Calculated properties

Compound; Symmetry; System; Method; Remark; Result
O9PbSr2Ti3; P4/mmm, no. 123; at 4 GPa; DFT-r2SCAN; -; electron effective mass 0.65 m_e
BiMnSbTe4; -; 2D sheet, +3.6% biaxial strain in its plane; DFT-PBE; doubtful: the gap is so narrow that the bands may be inverted; electron effective mass 0.10 m_e
Ge2SeTe; P4/mmm; -; DFT-PBEsol; -; lowest optical phonon at the zone centre (negative if imaginary) -99.49 cm⁻¹
CaMnPb2; I4/mmm; -; DFT-PBEsol; not the ground state; "density of states within about 0.2 eV of the Fermi level 0.784 states/eV per atom; spin polarisation near the Fermi level -27.77 %; largest spin moment on one atom 3.847 μB"
Ge3C5; Cm; at 3 GPa; rev-vdW-DF2; -; "lattice constant a 11.73 Å; lattice constant b 3.098 Å; lattice constant c 5.348 Å; density 4.770 g/cm³; mean distance to the nearest neighbour 1.614 Å; shortest distance from C to its first shell of neighbours 1.353 Å"
ordered Ga0.5Al0.5N; F-43m, no. 216; -; MACE-MPA-0 (machine-learned potential); -; energy relative to the R3m order 0.059 meV/atom
Cr3O8W; Pm, no. 6; -0.5% biaxial strain in the (001) plane; MACE-MPA-0 (machine-learned potential); -; volume 11.4 Å³/atom
C; -; 2D sheet, -2% uniaxial strain in its plane, at right angles to a shortest lattice vector; DFT-PBE; doubtful: the k-mesh, or the interpolation on it, may be too coarse; "energy relative to the unstrained cell 10.67 meV/atom; uniaxial stress, positive in tension -6.878 N/m"
CdZn3Se3Te; Cm; -3.6% uniaxial strain along [010]; Stillinger-Weber (force field); -; "energy relative to the unstrained cell 9.548 meV/atom; uniaxial stress, positive in tension -3.246 GPa"
ordered GaAs0.5Sb0.5; P-4m2, no. 115; -; optB88-vdW; -; volume 23.0 Å³/atom
BSb; -; 2D sheet; HSEsol; -; electron affinity 4.20 eV
BiGa5Sb4; Cm, no. 8; -; DFT-PBEsol; -; "density 5.938 g/cm³; mean distance to the nearest neighbour 2.652 Å; lattice constant a 7.539 Å; lattice constant b 4.369 Å; lattice constant c 17.91 Å; β of the conventional cell 98.02 °"